Simulation summary

compound; space group; case; method; remark; maximum zone-center phonon frequency (no LO-TO splitting) [cm^-1]
1T-palladium ditelluride; -; -2.4% biaxial strain in the (0001) plane; PET-MAD-S 1.6 (machine-learned potential); without LO-TO splitting; 181
TiSiC2; R3m; -1% biaxial strain in the (0001) plane; PET-MAD-S 1.6+D3(BJ) (machine-learned potential); without LO-TO splitting; 809
cubic rhenium trioxide; -; at 20 GPa; DFT (PBEsol); without LO-TO splitting; 851
B2 ZrRu; Pm-3m; -; WC; without LO-TO splitting; 189
D022 titanium trialuminide; I4/mmm; +1.6% uniaxial strain along [001]; DFT (PBEsol); without LO-TO splitting; 352
AuCu3-type ScGa3; -; -; DFT (PBEsol); without LO-TO splitting; 255
TaNbC; P3m1; -; MACE-MPA-0 (machine-learned potential); without LO-TO splitting; 560
TiVGe2; P4/mmm; -; DFT-LDA; without LO-TO splitting; 333